formula & case & theory & remark & result \\
\hline
adsorbate-free Rh (111) facet & W atom (in Cl2OW; bonded to O and 2 Cl, and to 2 Rh of the surface) of reacted WOCl4 (split into Cl2OW (on Rh) and 2 × Cl (on Rh)), coverage 1.01 per nm² & r²SCAN ΔSCF on r²SCAN+rVV10 geometries & not checked against measurements; other products may be lower; less sure for a transition metal in a compound & core-level W 4f7/2 binding-energy shift (relative to W bonded to O and 4 Cl in gaseous WOCl4, after adding the adsorbate-free surface's work function) -4.88 eV; initial-state part of the W 4f7/2 shift (relative to W bonded to O and 4 Cl in gaseous WOCl4, after adding the adsorbate-free surface's work function) -1.70 eV; final-state (screening) part of the W 4f7/2 shift (relative to W bonded to O and 4 Cl in gaseous WOCl4, after adding the adsorbate-free surface's work function) -3.18 eV \\
amorphous SiO₂ with 4.1 OH groups/nm² & W atom (in Cl4W; bonded to 4 Cl, and to 2 O of the surface) of the adsorbed product of the step O-H* + O-WCl5* → (O)2WCl4* + HCl (earlier: WCl6 binds at O-H and loses Cl as HCl), coverage 0.69 per nm² & r²SCAN ΔSCF on r²SCAN+rVV10 geometries & not checked against measurements; one small patch, and a learned potential made the glass; the surface is metastable, as it has a lower form; the product may have lower forms; less sure, as electrons probably drifted into a level that the hole pulls down; less sure for a transition metal in a compound & core-level W 4f7/2 binding-energy shift (relative to W bonded to 6 Cl in gaseous WCl6) -0.79 eV; final-state (screening) part of the W 4f7/2 shift (relative to W bonded to 6 Cl in gaseous WCl6) -0.67 eV \\
adsorbate-free Co (0001) facet & W atom (in F4W; bonded to 4 F, and to Co of the surface) of the adsorbed product of the step WF5* → WF4* + F* (earlier: WF6 dissociates at its bond to F), coverage 1.19 per nm² & r²SCAN ΔSCF on r²SCAN+rVV10 geometries & not checked against measurements; the product may have lower forms; less sure for a transition metal in a compound & core-level W 4f7/2 binding-energy shift (relative to W bonded to 6 F in gaseous WF6, after adding the adsorbate-free surface's work function) -7.36 eV; initial-state part of the W 4f7/2 shift (relative to W bonded to 6 F in gaseous WF6, after adding the adsorbate-free surface's work function) -2.71 eV; final-state (screening) part of the W 4f7/2 shift (relative to W bonded to 6 F in gaseous WF6, after adding the adsorbate-free surface's work function) -4.65 eV \\
bare Mo(110) & W atom (bonded to 5 Cl, and to 2 Mo of the surface) of intact adsorbed WCl5, coverage 0.89 per nm² & PBEsol ΔSCF on r²SCAN+rVV10 geometries & not checked against measurements; at best metastable, as a reacted form is lower; less sure for a transition metal in a compound & core-level W 4f7/2 binding-energy shift (relative to W bonded to 6 F in gaseous WF6, after adding the adsorbate-free surface's work function) -8.78 eV \\